Simulation summary

At the PBEsol (partly with r2SCAN force constants) + T-matrix and Boltzmann transport level, Si-site P in 4H-SiC (4H, Si(k) site, q = +1, defect concentration 1×10²⁰ cm⁻³, free-carrier scattering neglected, directionally averaged) (remark: the same calculation in r2SCAN missed its lab check on dopants that give free carriers; the defect's scattering is probably a little low) shows a LTC at 300 K with the defect modelled solely by changes in interatomic force constants of 404 W/(m·K).